{"compound": "AlIr2Nb", "space_group": "Fm-3m", "method": "vdW-DF3-opt1", "density of states within about 0.2 eV of the Fermi level [states/eV per atom]": 1.421, "mean Fermi velocity [10⁵ m/s]": 2.317}
{"compound": "MgNi2Y2", "space_group": "Immm", "system": "at 1.5 GPa", "method": "rMS-RPBEl", "density of states within about 0.2 eV of the Fermi level [states/eV per atom]": 0.764}
{"compound": "C2HfMoW", "space_group": "R3m", "method": "HSEsol", "density of states within about 0.2 eV of the Fermi level [states/eV per atom]": 0.492}
{"compound": "LaNi", "space_group": "Cmcm", "method": "GGA-PBEsol", "density of states within about 0.2 eV of the Fermi level [states/eV per atom]": 0.828, "mean Fermi velocity [10⁵ m/s]": 3.965}
{"compound": "TaPd2", "space_group": "Immm", "method": "r2SCAN+rVV10", "density of states within about 0.2 eV of the Fermi level [states/eV per atom]": 0.553, "mean Fermi velocity [10⁵ m/s]": 5.470}
{"compound": "Cu3Ni", "space_group": "Pm-3m", "system": "on the lattice of NiPt3", "method": "HSE12s", "remark": "doubtful", "density of states within about 0.2 eV of the Fermi level [states/eV per atom]": 0.338, "spin polarisation near the Fermi level [%]": -21.82}
{"compound": "SeTe2Zn3", "space_group": "Immm", "method": "r2SCAN+SOC", "density of states within about 0.2 eV of the Fermi level [states/eV per atom]": 0.333}
{"compound": "C4Si2VW", "space_group": "P3m1", "system": "on the lattice of NbWSi2C4", "method": "HSE", "density of states within about 0.2 eV of the Fermi level [states/eV per atom]": 0.240}
{"compound": "Au3CdMg2Zn2", "space_group": "Immm", "method": "r²SCAN", "density of states within about 0.2 eV of the Fermi level [states/eV per atom]": 0.255}
{"compound": "Ba2LuO6Zr", "space_group": "C2/m", "method": "r²SCAN", "density of states within about 0.2 eV of the Fermi level [states/eV per atom]": 1.036}
{"compound": "CrIr5", "space_group": "P-62m", "method": "TM", "density of states within about 0.2 eV of the Fermi level [states/eV per atom]": 0.815}
{"compound": "HgNi", "space_group": "Pm-3m", "system": "on the lattice of AuNi", "method": "r2SCAN+SOC", "density of states within about 0.2 eV of the Fermi level [states/eV per atom]": 0.534, "largest spin moment on one atom [μB]": 0.001}
{"compound": "CuPSr", "space_group": "P6_3/mmc", "method": "AM05", "density of states within about 0.2 eV of the Fermi level [states/eV per atom]": 0.110}
{"compound": "Pt5SbZr", "space_group": "P4/mmm", "method": "LDA+SOC", "density of states within about 0.2 eV of the Fermi level [states/eV per atom]": 0.494}
{"compound": "fluorite-type PtSn2", "system": "+1.2% biaxial strain in the (110) plane", "method": "r²SCAN", "density of states within about 0.2 eV of the Fermi level [states/eV per atom]": 0.322, "mean Fermi velocity [10⁵ m/s]": 9.169, "energy relative to the unstrained cell [meV/atom]": 2.680, "mean in-plane stress, positive in tension [GPa]": 1.602}
{"compound": "ScAu4", "space_group": "I4/m", "system": "+2.4% uniaxial strain along [110]", "method": "HSE", "density of states within about 0.2 eV of the Fermi level [states/eV per atom]": 0.231, "energy relative to the unstrained cell [meV/atom]": 3.601, "uniaxial stress, positive in tension [GPa]": 2.641}